regular zinc-oxygen bond near the interface of amorphous Al<sub>2</sub>O<sub>3</sub> on amorphous InGaZn<sub>4</sub>O<sub>7</sub>, 0.2 Å into the amorphous Al2O3 from interface 1, total charge 0, reaction: among the atoms of Zn-O + HF, a step that breaks Zn-O, O-H, O-Al, Al-O, Al-O, Al-O, Al-O and F-H and forms Ga-O, O-Al, O-Al, O-Al, Al-O, Al-F, Al-O, Al-O, Al-O, Al-F, Al-O and O-H by RPBE (remark: one path at one site in one model; an end point may not be fully relaxed; the path dips below its start; not checked against measurements) -> energy of the initial state relative to the neutral site alone and HF in the gas 1.17 eV